First-principles data

Crystal, Space group, System, Functional, Remark, Result
unsupported (111) nanosheet comprising 2 cationic layers of orthorhombic Pca21-HfO2, -, "polar axis c, with 4 H2O taken up on each face and 1 × (H⁺ taken off on the positive face and H⁺ added on the negative face) per 45 Å² cell", r²SCAN+rVV10, the same calculation in HSE06 missed its lab check; some molecules are loosely bound and turn easily; sensitive to the arrangement of H; the k-mesh can miss a band edge, "ionisation energy (from the bulk band edge, polarization's positive face) 6.13 eV; ionisation energy (from the bulk band edge, polarization's negative face) 5.10 eV"
"adsorbed F atom on I-precovered Ir(111), I precoverage 2.9 × 10¹⁴ cm⁻²", -, 1.03 nm² cell, RPBE//rev-vdW-DF2, the same calculation in rev-vdW-DF2 missed its lab check on clean surfaces, adsorption energy (negative if bound) -3.33 eV; change in adsorption energy from the clean surface (positive if weaker) -0.15 eV
gaseous Hf(OEt), -, name: ethoxohafnium, CCSD(T)//ωB97X-D3(BJ), not checked against measurements, vertical ionization energy 6.22 eV
beta-Si3N4, P63/m, "B on Si's site, charge 0, Cs symmetry, local vibrational mode: the 2nd highest of 2, in a phonon gap", HSE06 at r²SCAN's lattice, "its lab check passed, but had no case like this", "harmonic wavenumber (84-site cell, one k-point) 846 cm-1"
amorphous gallium-zinc oxide (1:1 Ga:Zn), -, "O atom (bonded to 2 Ga and 1 Zn; 3.00 Å from the defect) at an O vacancy (charge 0; the missing O was bonded to 1 Ga and 3 Zn; nearest metals Zn at 1.5 Å, Ga at 1.7 Å, Zn at 1.8 Å, Zn at 2.5 Å and Ga at 3.3 Å)", HSE06 on r²SCAN geometries, such values missed their lab check; a learned potential made the glass, quadrupole coupling C_Q of ¹⁷O 4.82 MHz
"Si(100)-(2×1), with one Cl on each dimer atom", -, "etch step Cl2(g) → Cl (held as an anion, near the surface but with no covalent bond to it) + Cl (on the site's own Si and its neighbour Si), with the surface's Si-Si (the named bond) parted (the first reaction of Cl2 near the Si-Si dimer bond of (*Si)2(*SiCl)SiCl), 1.18 nm² cell", RPBE//r²SCAN+rVV10, r2SCAN+rVV10 missed its lab check on barriers; another bond may react more easily, activation barrier (from the adsorbed state) 1.17 eV; transition-state energy (relative to the separated reactants) 1.29 eV; reverse barrier 0.49 eV; overall barrier (largest rise from any state to a later one) 1.29 eV
layer of atomic N on the W(110) surface, -, 5.3 N atoms/nm², BEEF-vdW on rescaled rev-vdW-DF2 geometries, the same calculation in rev-vdW-DF2 missed its lab check on pure metals, "mean adsorption energy per N atom (N taken from gaseous NH3 minus 3/2 H2, negative if exothermic) -0.95 eV"
HfCp2Me2 adsorbed on bare Cu2O(111), -, "coverage 0.81 per nm², intact", r²SCAN+rVV10, "the surface is metastable, as it has a lower form; at best metastable, as a reacted form is lower in r2SCAN+rVV10", net Bader charge on the adsorbate 0.22 e; vacuum level shift on adsorption -1.73 eV
"monoclinic (P21/c) Hf0.5Zr0.5O2 with Al on 3.12% of the cation sites, Y on 3.12% of the cation sites and compensating vacancies on 1.56% of the O sites", -, "stress-free, one quasi-random Hf15Zr15AlYO63 cell", DFT (PBEsol), not checked against measurements, mean optical permittivity 5.04
N on S's site beside N on S's site in the same plane in free-standing monolayer 2H-WS2, -, -, r²SCAN+rVV10, such values missed their lab check, transition level above valence band (+1/0) -0.31 eV; transition level below conduction band (+1/0) 2.29 eV; transition level relative to the vacuum level (+1/0) -6.27 eV; transition level above valence band (0/-1) 1.02 eV; transition level below conduction band (0/-1) 0.96 eV; transition level relative to the vacuum level (0/-1) -4.94 eV
gas-phase reaction Al(CH2CHCH2)(N(CH3)2)2 → Al(N(CH3)2) + CH3N(CH3)CH2CHCH2, -, -, optB88-vdW//PBE0-D3(BJ), not checked against measurements, reaction enthalpy at 298 K 203.2 kJ/mol
the gas-phase dissociation CF3CF=CHF⁺ → CHFCFCF2⁺ + F, -, "parent molecule: (Z)-1,2,3,3,3-pentafluoropropene", ωB97M-V//ωB97X-D3(BJ), not checked against measurements, dissociation energy at 0 K 2.50 eV